First-principles data

Formula & Symmetry & Case & Functional & Remark & Result \\
\hline
ZnMn$_3$O$_7$ & R$\bar{3}$ & substitutional Ag impurity at the Zn site (AgZn), on 1 of 4 sublattice sites & GAM & not the ground state & calculated widest gap near the Fermi level 0.979 eV; calculated gap between filled and empty levels 0.000 eV \\
Ba$_2$RuInO$_6$ & Fm$\bar{3}$m & substitutional Cd impurity at the In site (CdIn), on 1 of 4 sublattice sites & MACE-MPA-0 (machine-learned potential) & not the ground state & substitution energy 1.5 eV \\
ZrZn$_3$ (0001) & P6$_3$/mmc & 4.3 Å thick film & HSE & doubtful & density of states within about 0.2 eV of the Fermi level 0.609 states/eV per atom \\
Rh2AgSn2 & P4/mbm & (101) surface, 11.4 Å film & r²SCAN & - & surface energy 1.3 J/m2 \\
thortveitite-type cobalt(II) pyroarsenate & - & - & HSE & - & shortest distance between two atoms 1.671 Å \\
BaLaNiRuO$_6$ (100) & I$\bar{4}$ & 11.1 Å thick film & r²SCAN+rVV10 & - & electron affinity 4.7 eV \\
SrBeSbH & P3m1 & - & r²SCAN+D3(BJ)-ATM & - & formation energy -0.7 eV/atom \\
CuAsSe & Pnma & substitutional Si impurity at the As site (SiAs), on 1 of 8 sublattice sites & r²SCAN+SOC & doubtful: it includes the strain energy of another functional's geometry & substitution energy -0.1 eV \\
La$_2$LuScO$_6$ (11$\bar{2}$0) & P$\bar{6}$m2 & 7.5 Å thick film & HISS & - & calculated band gap 4.8 eV \\
Fe$_4$CoGa & Cm & - & r²SCAN & - & net magnetic moment 2.1 μB/atom \\
InAlS$_2$ (100) & C2 & 15.0 Å thick film & GGA-PBEsol & - & mean distance to the nearest neighbour 2.398 Å; distance between the film's outermost nuclei 14.43 Å; shortest distance between two atoms 2.244 Å \\
YZr$_{11}$ & P6/mmm & - & GGA-PBEsol & - & density of states within about 0.4 eV of the Fermi level 1.261 states/eV per atom \\
Ti$_2$WAl (110) & P4/mmm & 4.6 Å thick film & rMS-RPBEl & - & work function 4.3 eV \\
Ti$_3$Pd$_2$Al$_2$ & R$\bar{3}$m & neutral Al vacancy (VAl), 28 atoms/cell & r²SCAN & doubtful & density of states within about 0.4 eV of the Fermi level 0.715 states/eV per atom; spin polarisation near the Fermi level 15.70 %; net spin moment of the cell 6.872 μB; largest spin moment on one atom 0.816 μB \\
WRuNi2 & P4/mmm & neutral W vacancy, 32-atom cell, from the pure elements & BEEF-vdW & doubtful: it includes the strain energy of another functional's geometry & formation energy 1.0 eV \\
Ca$_2$Al$_3$Ga$_5$ & C222 & - & PET-MAD-S 1.6 (machine-learned potential) & - & volume 20 Å³/atom \\